Calculated properties

Formula	Case	Theory	Remark	Result
AlN	Mo_Al center, charge -1, spin 2, about C1 symmetry, nucleus: Al with 4 N at 1.86 to 1.91 Å, 3.17 Å from the atom with the most spin	r²SCAN on HSE06 geometries	the sign means little, as η is near 1	²⁷Al C_Q -3.40 MHz
alpha-Al2O3	(Zr_Al–Mg_Al) defect complex, charge -1, spin 1/2, about C1 symmetry, nucleus: Al with 6 O at 1.78 to 2.00 Å, 3.62 Å from the atom with the most spin	r²SCAN on HSE06 geometries	-	²⁷Al C_Q -6.37 MHz; ∫(ρ↑ − ρ↓) dV over the atom's Voronoi cell 0.005 electrons